At the r2SCAN+rVV10 level, hexagonal NiAs (10-10) deposited on monoclinic Ta2O5 (100) shows a shortest distance across of 3.03 Å and an interface dipole of -0.59 eV.

At the r2SCAN meta-GGA level, the AgZn/4H-SiC (000-1) interface shows an interface energy of 1.80 J/m².